First-principles data

At the PET-OMat-S (machine-learned potential) level, Zn substituting for Mn in Heusler Co2MnGa (Fm-3m) (1 in 8) shows a substitution energy of 0.56 eV.